Simulation summary

- AuCoF6, neutral fluorine vacancy (VF) (site 2 of 3) in a sheet, supercell of 32 atoms: LDA+U total magnetization of the cell 15 μB, largest atomic spin magnetic moment 3.018 μB
- Mg2OS [No. 59], phosphorus replacing sulfur (PS), substitution level 1/8: r²SCAN total magnetization of the cell 1 μB, largest atomic spin magnetic moment 0.436 μB
- Fe3Al [Fm-3m], neutral H interstitial, 32-atom cell: HSE total magnetization of the cell 65.62 μB, largest atomic spin magnetic moment 3.042 μB
- Ga5Al3As6Sb2 [No. 6], neutral arsenic vacancy (VAs) (site 6 of 6), supercell of 32 atoms: GGA-PBEsol (remark: doubtful) total magnetization of the cell 0.228 μB, largest atomic spin magnetic moment 0.022 μB
- Ba3Hf2O7 [No. 139], scandium replacing hafnium (ScHf), substitution level 1/4: HSE (remark: doubtful) total magnetization of the cell 1 μB
- MgBiO3 [No. 146], lithium replacing magnesium (LiMg) (site 1 of 2), substitution level 1/8: r²SCAN total magnetization of the cell 1 μB, largest atomic spin magnetic moment 0.080 μB
- tetragonal perovskite KNbO3, cobalt replacing niobium (CoNb), Co doping level: 16.7%: r²SCAN total magnetization of the cell 2 μB, largest atomic spin magnetic moment 1.234 μB
- NaCuMnSe2 [No. 8], silver replacing copper (AgCu), substitution level 1/6: GGA-PBEsol (remark: doubtful: it relaxed to a cell whose proportions differ from the given one's by over 8%) total magnetization of the cell 0.000 μB, largest atomic spin magnetic moment 3.965 μB